β-phase ZrF4(-111), reaction Zr(NH3)* + 4 F* → Zr vacancy + ZrF4(NH3)(g) at a top Zr atom (originally bonded to 6 F), 1.80 nm² supercell; ωB97M-V//r²SCAN+rVV10 (remark: not checked against measurements; a state may be metastable); E_des of the etch product 2.91 eV